First-principles data

[r2SCAN+rVV10] one Cr atom on free-standing monolayer 1H-MoS2 with a vacancy of one Mo and three of its S neighbours (cut from the upper face), where it lands from below: Bader partial charge of chromium = 0.96 e, Hirshfeld atomic spin moment, Cr = 2.81 μ_B, total spin magnetic moment = 2 μ_B, nearest-neighbor Cr–S distance = 2.26 Å, nearest-neighbor Cr–Mo distance = 2.90 Å
[r2SCAN+rVV10] one Cr atom on free-standing monolayer 1T-PtSe2 with one Se vacancy in the upper face, where it lands from above: Bader partial charge of chromium = 0.97 e, Hirshfeld atomic spin moment, Cr = 3.86 μ_B, total spin magnetic moment = 4 μ_B, nearest-neighbor Cr–Pt distance = 2.49 Å